{"formula": "ScFeB2", "sg": "Pnma", "case": "(011) surface", "xc": "DFT (r2SCAN)", "vacuum work function [eV]": 2.76}
{"formula": "titanium rhenium silicide Ti5Re21Si3", "sg": "R3m", "xc": "DFT (r2SCAN)", "compression modulus [GPa]": 311}
{"formula": "Cu15ZnB16PSe31", "sg": "P1", "xc": "r2SCANh", "net magnetization [Bohr magnetons per atom]": 0.00}
{"formula": "magnesium zinc oxide MgZn5O6", "sg": "Pmn21", "xc": "hybrid DFT (HSE06)", "cell volume per atom [Å³ per atom]": 12.5}